Simulation summary

Q: What does r2SCAN give for Fe2CoRh (P4/mmm)?
A: The ρλ along the worst axis is 8.90 ×10⁻¹⁶ Ω m² and the transport spin polarisation is 64 %.

Task: estimate the r2SCAN+rVV10 result for In15GaBi4 (P4/mmm).
Answer: ρλ along the worst axis 13.6 ×10⁻¹⁶ Ω m²